Computed values

AgPd in P4/nmm, 2 + 2 superlattice by SG4 → theoretical E_g 0.00 eV
tetragonal CdMgSi2P4 in I-4, #82 by r2SCAN → polycrystalline longitudinal sound velocity 6.601 km s⁻¹, transverse acoustic velocity v_T in polycrystalline form 3.608 km s⁻¹, Θ_D (elastic) 434.2 K
Ca2ZnO3 in Immm by EV93 → effective mass of electrons 0.40 m₀
In3AlSb4 in Amm2 by PBEsol → formation enthalpy -0.08 eV atom⁻¹